Calculated properties

Q: What does r2SCAN give for calcium hexafluorosilicate [Fm$\bar{3}$m] (on the lattice of CaTiF6)?
A: The static k value is 6.2.

Task: estimate the PBEsol result for WNi2 [Cmcm].
Answer: compression modulus 281 GPa